Computed values

initially bare Si(100), with buckled dimers (p(2×2)), after adsorbing 6.8 HBr per nm², reaction HBr(g) → HBr(surface, split or whole), 1.18 nm² cell by RPBE//r2SCAN+rVV10 (remark: r2SCAN+rVV10 missed its lab check on metals; a rebuilt layer, which a real surface needn't reach) -> mean reaction energy (from zero up to this coverage) -1.36 eV, mean reaction energy (from 5.1 per nm² up to this coverage) -0.20 eV
GaN(0001), with NH2 on three in four of the top Ga atoms and NH3 on the rest, after replacing 1.0 NH2 per nm² by Br, reaction NH2(surface) + 1/2 Br2(g) → Br(surface) + 1/2 N2(g) + H2(g), 1.05 nm² cell by HSE06//r2SCAN+rVV10 (remark: not checked against measurements; the polar slab has an unscreened field) -> mean reaction energy (from zero up to this coverage) -0.68 eV
rearranged form of amorphous SiO2 with OH, after adsorbing 1.4 HF per nm², reaction HF(g) → HF(surface, split or whole), 1.45 nm² cell by rev-vdW-DF2//r2SCAN+rVV10 (remark: not checked against measurements; a rebuilt layer, which a real surface needn't reach; one patch of a glass that a learned potential made) -> mean reaction energy (from zero up to this coverage) -1.14 eV, mean reaction energy (from 0.7 per nm² up to this coverage) -1.18 eV
Cl-covered Au(111) at a coverage of 3.4 Cl atoms/nm², starting from the clean surface, reaction HCl(g) → Cl(surface) + 1/2 H2(g), 0.87 nm² cell by rev-vdW-DF2//r2SCAN+rVV10 (remark: r2SCAN+rVV10 missed its lab check) -> mean reaction energy (from zero up to this coverage) -0.17 eV
rearranged bare-surface C54-TiSi$_{2}$(001) with 15.3 N atoms per nm² adsorbed, reaction N(g) → N(surface), 1.57 nm² cell by r2SCAN+rVV10 (remark: not checked against measurements; a rebuilt layer, which a real surface needn't reach) -> mean reaction energy (from zero up to this coverage) -6.52 eV
initially bare InP(110), after adsorbing 8.2 O per nm², reaction 1/2 O2(g) → O(surface), 1.47 nm² cell by RPBE//r2SCAN+rVV10 (remark: r2SCAN+rVV10 missed its lab check on metals; a rebuilt layer, which a real surface needn't reach) -> mean reaction energy (from zero up to this coverage) -2.65 eV, mean reaction energy (from 4.1 per nm² up to this coverage) -2.72 eV
Ge(100)-(2×1) slab with one H per dimer atom, after 1.6 HCl molecules per nm² are adsorbed, reaction HCl(g) → HCl(surface, split or whole), 1.28 nm² cell by HSE06//r2SCAN+rVV10 (remark: r2SCAN+rVV10 missed its lab check on metals; a rebuilt layer, which a real surface needn't reach) -> mean reaction energy (from zero up to this coverage) -0.43 eV, mean reaction energy (from 0.8 per nm² up to this coverage) -0.44 eV
initially adsorbate-free anatase TiO$_{2}$(001) with 3.1 × 10¹⁴ O atoms/cm² replaced, 2 F for each O, reaction O(surface) + 2 HF(g) → 2 F(surface) + H2O(g), 1.28 nm² cell by rev-vdW-DF2//r2SCAN+rVV10 (remark: not checked against measurements; the starting surface has a lower form) -> mean reaction energy (from zero up to this coverage) -2.22 eV, mean reaction energy (from 1.6 per nm² up to this coverage) -1.72 eV
I-covered Rh(111) at a coverage of 8.0 I atoms/nm², starting from the clean surface, reaction I(g) → I(surface), 0.75 nm² cell by r2SCAN+rVV10 (remark: this method missed its lab check; r2SCAN+rVV10's magnetism here may be an artefact) -> mean reaction energy (from zero up to this coverage) -2.68 eV
initially bare 4H-SiC(11$\bar{2}$0) after adsorption of 14.9 S per nm², reaction H2S(g) → S(surface) + H2(g), 1.07 nm² cell by r2SCAN+rVV10 (remark: this method missed its lab check on metals; a rebuilt layer, which a real surface needn't reach) -> mean reaction energy (from zero up to this coverage) -0.59 eV
hydroxylated m-ZrO$_{2}$ (001) surface, bridging OH density 7.5 nm⁻², following replacement of 7.5 OH nm⁻² by Cl, reaction OH(surface) + 1/2 Cl2(g) → Cl(surface) + 1/2 O2(g) + 1/2 H2(g), 1.07 nm² cell by HSE06//r2SCAN+rVV10 (remark: not checked against measurements) -> mean reaction energy (from zero up to this coverage) 1.77 eV
initially bare W(110), after adsorbing 4.7 Br per nm², reaction 1/2 Br2(g) → Br(surface), 0.85 nm² cell by r2SCAN+rVV10 (remark: this method missed its lab check) -> mean reaction energy (from zero up to this coverage) -2.88 eV, mean reaction energy (from 3.5 per nm² up to this coverage) -2.84 eV
initially bare Ru(10-10), after adsorbing 4.4 F per nm², reaction HF(g) → F(surface) + 1/2 H2(g), 0.92 nm² cell by r2SCAN+rVV10 (remark: this method missed its lab check; its electronic state is in doubt; r2SCAN+rVV10's magnetism here may be an artefact) -> mean reaction energy (from zero up to this coverage) -0.75 eV